DFT results

amorphous InGaZnO4 (a-InGaZnO4), O atom (bonded to 1 In, 1 Ga and 1 Zn; 2.44 Å from the defect) at an O vacancy (charge 0; the missing O was bonded to 2 Ga and 1 Zn; nearest metals Ga at 1.4 Å, Ga at 1.5 Å, Zn at 2.8 Å, In at 2.9 Å and In at 3.4 Å) | HSE06 on r2SCAN geometries (remark: such values missed their lab check; a learned potential made the glass; includes a lasting rearrangement of the glass) | C_Q(¹⁷O) 5.98 MHz